DFT results

When the gas-phase reaction BCl2(OSiH3) → BCl(OSiH3) + Cl is calculated with r2SCAN-D4//PBE0-D3(BJ) (remark: not checked against measurements), the bond dissociation enthalpy at 298 K is 488.3 kJ/mol. We ran ωB97M-V//PBE0-D3(BJ) on the gas-phase reaction GeCl3(OMe) → GeCl2(OMe) + Cl and found that its bond dissociation enthalpy at 298 K is 377.8 kJ/mol, its Gibbs energy of reaction at 298 K and 1 bar is 334 kJ/mol, its Gibbs energy of reaction at 500 K and 1 bar is 303 kJ/mol and its Gibbs energy of reaction at 700 K and 1 bar is 273 kJ/mol. When the gas-phase reaction BMe2(NH2) → BMe(NH2) + Me is calculated with PBE0-D3(BJ) (remark: not checked against measurements), the bond dissociation enthalpy at 298 K is 422.2 kJ/mol and the reaction entropy at 298 K and 1 bar is 166 J/(mol K). We ran ωB97M(2)//PBE0-D3(BJ) on the gas-phase reaction W(NMe2)6 → W(NMe2)5 + NMe2 (remark: not checked against measurements) and found that its bond dissociation enthalpy at 298 K is 262.0 kJ/mol.